{"formula": "Y₄C₁₂P₃", "sg": "P-3m1, No. 164", "case": "spin-orbit: if heavy", "xc": "r2SCAN", "resistivity at 300 K of a square wire 8 nm wide in r2SCAN, with any correction for spin-orbit coupling [μΩ cm]": 34.3}
{"formula": "Y₂GaSi₂", "sg": "Immm, No. 71", "case": "spin-orbit: if heavy", "xc": "r2SCAN", "resistivity at 300 K of a square wire 8 nm wide in r2SCAN, with any correction for spin-orbit coupling [μΩ cm]": 28.7}
{"formula": "Ti₇B₁₀N₂", "sg": "R-3m, No. 166", "case": "spin-orbit: if heavy", "xc": "r2SCAN", "resistivity at 300 K of a square wire 8 nm wide in r2SCAN, with any correction for spin-orbit coupling [μΩ cm]": 47.3}
{"formula": "Ga", "sg": "C2/c", "xc": "r2SCAN", "remark": "relaxed again into space group Cmcm", "resistivity at 300 K of a square wire 8 nm wide in r2SCAN, with any correction for spin-orbit coupling [μΩ cm]": 15.0, "Drude lifetime of the electrons at 300 K in r2SCAN, with any correction for spin-orbit coupling [fs]": 4.4, "phonon-limited resistivity at 77 K by Ziman's formula in r2SCAN, with any correction for spin-orbit coupling [μΩ cm]": 2.09, "plasma energy in r2SCAN, with any correction for spin-orbit coupling [eV]": 10.67, "rise of the phonon-limited resistivity with temperature at 300 K in r2SCAN, with any correction for spin-orbit coupling [% per K]": 0.343, "ratio of the highest to the lowest resistivity by direction": 1.54}
{"formula": "YCu2Si2", "sg": "I4/mmm", "case": "spin-orbit: if heavy", "xc": "r2SCAN", "resistivity at 300 K of a square wire 8 nm wide in r2SCAN, with any correction for spin-orbit coupling [μΩ cm]": 26.2}
{"formula": "Ti2CN", "sg": "P4/mmm", "xc": "r2SCAN", "resistivity at 300 K of a square wire 8 nm wide in r2SCAN, with any correction for spin-orbit coupling [μΩ cm]": 19.4, "Drude lifetime of the electrons at 300 K in r2SCAN, with any correction for spin-orbit coupling [fs]": 9.0, "phonon-limited resistivity at 77 K by Ziman's formula in r2SCAN, with any correction for spin-orbit coupling [μΩ cm]": 0.89, "plasma energy in r2SCAN, with any correction for spin-orbit coupling [eV]": 5.95, "rise of the phonon-limited resistivity with temperature at 300 K in r2SCAN, with any correction for spin-orbit coupling [% per K]": 0.480, "ratio of the highest to the lowest resistivity by direction in r2SCAN, with any correction for spin-orbit coupling": 1.20}
{"formula": "Zr₅Al₂AsN", "sg": "C2/c, No. 15", "case": "spin-orbit: if heavy", "xc": "r2SCAN", "resistivity at 300 K of a square wire 8 nm wide in r2SCAN, with any correction for spin-orbit coupling [μΩ cm]": 99.5}
{"formula": "KLa₃Se₄", "sg": "R-3m, No. 166", "case": "spin-orbit: if heavy", "xc": "r2SCAN", "resistivity at 300 K of a square wire 8 nm wide in r2SCAN, with any correction for spin-orbit coupling [μΩ cm]": 69.3}
{"formula": "BaNbO₃", "sg": "P6₃/mmc, No. 194", "xc": "r2SCAN", "resistivity at 300 K of a square wire 8 nm wide in r2SCAN, with any correction for spin-orbit coupling [μΩ cm]": 68.3, "Drude lifetime of the electrons at 300 K in r2SCAN, with any correction for spin-orbit coupling [fs]": 20.4, "phonon-limited resistivity at 77 K by Ziman's formula [μΩ cm]": 3.57, "plasma energy in r2SCAN, with any correction for spin-orbit coupling [eV]": 2.14, "rise of the phonon-limited resistivity with temperature at 300 K in r2SCAN, with any correction for spin-orbit coupling [% per K]": 0.463, "ratio of the highest to the lowest resistivity by direction in r2SCAN, with any correction for spin-orbit coupling": 2.31}
{"formula": "LiPdBe₂", "sg": "Fm-3m, No. 225", "case": "spin-orbit: if heavy", "xc": "r2SCAN", "resistivity at 300 K of a square wire 8 nm wide in r2SCAN, with any correction for spin-orbit coupling [μΩ cm]": 19.8}
{"formula": "TiAlSi", "sg": "Cmcm, No. 63", "case": "spin-orbit: if heavy", "xc": "r2SCAN", "resistivity at 300 K of a square wire 8 nm wide in r2SCAN, with any correction for spin-orbit coupling [μΩ cm]": 18.4}
{"formula": "Sc₄GaGe₃O₄", "sg": "P-42m, No. 111", "xc": "r2SCAN", "resistivity at 300 K of a square wire 8 nm wide in r2SCAN, with any correction for spin-orbit coupling [μΩ cm]": 17.6, "Drude lifetime of the electrons at 300 K in r2SCAN, with any correction for spin-orbit coupling [fs]": 7.5, "phonon-limited resistivity at 77 K by Ziman's formula in r2SCAN, with any correction for spin-orbit coupling [μΩ cm]": 3.17, "plasma energy in r2SCAN, with any correction for spin-orbit coupling [eV]": 5.78, "rise of the phonon-limited resistivity with temperature at 300 K in r2SCAN, with any correction for spin-orbit coupling [% per K]": 0.362, "ratio of the highest to the lowest resistivity by direction": 50.25}
{"formula": "RuPdAl2", "sg": "P4/mmm", "case": "spin-orbit: if heavy", "xc": "r2SCAN", "resistivity at 300 K of a square wire 8 nm wide in r2SCAN, with any correction for spin-orbit coupling [μΩ cm]": 24.0}
{"formula": "YGaH", "sg": "Cmcm, No. 63", "case": "spin-orbit: if heavy", "xc": "r2SCAN", "resistivity at 300 K of a square wire 8 nm wide in r2SCAN, with any correction for spin-orbit coupling [μΩ cm]": 37.9}
{"formula": "Rh8Zn3Si5", "sg": "R3", "case": "spin-orbit: if heavy", "xc": "r2SCAN", "resistivity at 300 K of a square wire 8 nm wide in r2SCAN, with any correction for spin-orbit coupling [μΩ cm]": 82.0}
{"formula": "SrGa₂", "sg": "P6/mmm, No. 191", "case": "spin-orbit: if heavy", "xc": "r2SCAN", "resistivity at 300 K of a square wire 8 nm wide in r2SCAN, with any correction for spin-orbit coupling [μΩ cm]": 39.1}
{"formula": "Ca₂Mg₂Cu₆Zn₉", "sg": "R-3m, No. 166", "case": "spin-orbit: if heavy", "xc": "r2SCAN", "resistivity at 300 K of a square wire 8 nm wide in r2SCAN, with any correction for spin-orbit coupling [μΩ cm]": 26.9}
{"formula": "TiNbGe₄", "sg": "F222, No. 22", "case": "spin-orbit: if heavy", "xc": "r2SCAN", "resistivity at 300 K of a square wire 8 nm wide in r2SCAN, with any correction for spin-orbit coupling [μΩ cm]": 36.8}
{"formula": "ordered ScSe₀.₅S₀.₅", "sg": "P-6m2, No. 187", "case": "spin-orbit: if heavy", "xc": "r2SCAN", "resistivity at 300 K of a square wire 8 nm wide in r2SCAN, with any correction for spin-orbit coupling [μΩ cm]": 39.4}
{"formula": "Sc2PS", "sg": "R-3m", "case": "spin-orbit: if heavy", "xc": "r2SCAN", "resistivity at 300 K of a square wire 8 nm wide in r2SCAN, with any correction for spin-orbit coupling [μΩ cm]": 31.2, "product of density and phonon-limited resistivity at 300 K [μΩ cm g/cm³]": 51.5}
{"formula": "V₂BS", "sg": "P6₃/mmc, No. 194", "case": "spin-orbit: if heavy", "xc": "r2SCAN", "resistivity at 300 K of a square wire 8 nm wide in r2SCAN, with any correction for spin-orbit coupling [μΩ cm]": 27.2}
{"formula": "Sr₃N", "sg": "R-3c, No. 167", "case": "spin-orbit: if heavy", "xc": "r2SCAN", "resistivity at 300 K of a square wire 8 nm wide in r2SCAN, with any correction for spin-orbit coupling [μΩ cm]": 31.3}
{"formula": "Mg2ZrN2", "sg": "P-3m1", "xc": "r2SCAN", "resistivity at 300 K of a square wire 8 nm wide in r2SCAN, with any correction for spin-orbit coupling [μΩ cm]": 25.0, "Drude lifetime of the electrons at 300 K in r2SCAN, with any correction for spin-orbit coupling [fs]": 18.3, "phonon-limited resistivity at 77 K by Ziman's formula in r2SCAN, with any correction for spin-orbit coupling [μΩ cm]": 1.01, "plasma energy in r2SCAN, with any correction for spin-orbit coupling [eV]": 4.01, "rise of the phonon-limited resistivity with temperature at 300 K in r2SCAN, with any correction for spin-orbit coupling [% per K]": 0.471, "ratio of the highest to the lowest resistivity by direction in r2SCAN, with any correction for spin-orbit coupling": 6.84}
{"formula": "Zr₂B₂C", "sg": "P6₃/mmc, No. 194", "case": "spin-orbit: if heavy", "xc": "r2SCAN", "resistivity at 300 K of a square wire 8 nm wide in r2SCAN, with any correction for spin-orbit coupling [μΩ cm]": 24.9}
{"formula": "Pd₃B₂", "sg": "R-3c, No. 167", "case": "spin-orbit: if heavy", "xc": "r2SCAN", "resistivity at 300 K of a square wire 8 nm wide in r2SCAN, with any correction for spin-orbit coupling [μΩ cm]": 39.2}
{"formula": "PdBe₅", "sg": "F-43m, No. 216", "case": "spin-orbit: if heavy", "xc": "r2SCAN", "resistivity at 300 K of a square wire 8 nm wide in r2SCAN, with any correction for spin-orbit coupling [μΩ cm]": 59.6}
{"formula": "Sc₂InC MAX phase", "case": "spin-orbit: if heavy", "xc": "r2SCAN", "resistivity at 300 K of a square wire 8 nm wide in r2SCAN, with any correction for spin-orbit coupling [μΩ cm]": 22.2}
{"formula": "Pd₃S₈", "sg": "R-3, No. 148", "xc": "r2SCAN", "resistivity at 300 K of a square wire 8 nm wide in r2SCAN, with any correction for spin-orbit coupling [μΩ cm]": 64.5, "Drude lifetime of the electrons at 300 K in r2SCAN, with any correction for spin-orbit coupling [fs]": 8.6, "phonon-limited resistivity at 77 K by Ziman's formula [μΩ cm]": 6.06, "plasma energy in r2SCAN, with any correction for spin-orbit coupling [eV]": 3.65, "rise of the phonon-limited resistivity with temperature at 300 K in r2SCAN, with any correction for spin-orbit coupling [% per K]": 0.379, "ratio of the highest to the lowest resistivity by direction in r2SCAN, with any correction for spin-orbit coupling": 1.07}
{"formula": "Zr₂B₃", "sg": "Cmcm, No. 63", "case": "spin-orbit: if heavy", "xc": "r2SCAN", "resistivity at 300 K of a square wire 8 nm wide in r2SCAN, with any correction for spin-orbit coupling [μΩ cm]": 22.3}
{"formula": "Ni₃PdAs₄", "sg": "P-3m1, No. 164", "case": "spin-orbit: if heavy", "xc": "r2SCAN", "resistivity at 300 K of a square wire 8 nm wide in r2SCAN, with any correction for spin-orbit coupling [μΩ cm]": 34.3}
{"formula": "Sc3B4Se", "sg": "P-6m2", "case": "spin-orbit: if heavy", "xc": "r2SCAN", "resistivity at 300 K of a square wire 8 nm wide in r2SCAN, with any correction for spin-orbit coupling [μΩ cm]": 22.5}
{"formula": "Li₂Rh", "sg": "P6/mmm, No. 191", "case": "spin-orbit: if heavy", "xc": "r2SCAN", "resistivity at 300 K of a square wire 8 nm wide in r2SCAN, with any correction for spin-orbit coupling [μΩ cm]": 2.9}